alpha-Sb5O7I by r²SCAN+rVV10 => energy above hull 4 meV/atom, cohesive energy 4.07 eV/atom, density 5.70 g/cm³, formation energy with spin-orbit coupling -1.332 eV/atom; vs observed: Sb5O7I (phase not stated): density = 5.55 g/cm³